We ran GGA-PBEsol on amorphous Ti54B36N10 (melt-quenched) (remark: some light atoms bonded to each other; a learned potential made the glass) and found that its density of states at the Fermi energy N(EF) is 0.61 states/(eV atom).

We ran HSE06-D3(BJ)//r2SCAN+rVV10 on the etch step (*O)GeF3 + H2O(g) → *OH + GeF3(OH)(g) (H2O breaking the last Ge-O back bond; once the site has reacted with 2 HF; Ge in place of the reacting Si atom; the site also has a dative bond to *OH) on α-cristobalite SiO2(101) with 4.9 single silanols per nm² (1.63 nm² cell) (remark: r2SCAN+rVV10 missed its lab check on barriers) and found that its reaction barrier measured from the adsorbed initial state is 1.07 eV, its ΔE‡ measured from the separated reactants is 0.30 eV, its reverse barrier from the adsorbed products is 0.96 eV and its overall reaction barrier, taken as the greatest climb from any state to a later one on the energy profile including desorption is 1.07 eV.

When adsorbed CO on bare Ru(0001) (coverage 0.99 per nm², intact) is calculated with r2SCAN+rVV10, the net QTAIM charge of the adsorbate is -0.25 e and the change in work function on adsorption (ΔΦ) is 0.19 eV.

We ran r2SCAN-D4/SMD//B3LYP-D4 with no outer waters on the aqueous conversion of [TeO2F2(OH)2]²⁻ (octahedral, singlet) to [TeO3F2]²⁻ (trigonal bipyramidal, singlet) (balanced by liquid water) (remark: not checked against measurements) and found that its standard-state Gibbs free energy change (25 °C) is 6.0 kJ mol⁻¹.